Calculated properties

YbCdP2O7 (P-1) by r2SCAN -> nearest neighbours (P–O) 1.51 Å, nearest neighbours (Cd–O) 2.28 Å, nearest neighbours (Yb–O) 2.36 Å
rubidium lithium chromium sulfide Rb₂LiCrS₄ (Fddd) by r2SCAN+rVV10 -> nearest neighbours (Cr–S) 2.12 Å, nearest neighbours (Li–S) 2.35 Å, nearest neighbours (Rb–S) 3.35 Å
Br₃Eu₃Sb (Pm3̄m) by r2SCAN+rVV10 -> nearest neighbours (Eu–Br) 3.13 Å, nearest neighbours (Eu–Sb) 3.13 Å
Sc4Ir3Zn (I4/mmm) by r2SCAN -> nearest neighbours (Sc–Ir) 2.78 Å, nearest neighbours (Sc–Zn) 2.82 Å